Simulation summary

TaNF adsorbed on the nitrogen-terminated (10-11) face of epsilon-phase TaN
functional: rev-vdW-DF2
shortest Ta-N distance (adsorbate Ta, surface N): 1.97 Å
shortest bond from adsorbate Ta to surface Ta: 2.87 Å
shortest N-Ta distance (adsorbate N, surface Ta): 2.11 Å
internal Ta-F bond length of the adsorbate: 1.90 Å
internal Ta-N bond length of the adsorbate: 1.89 Å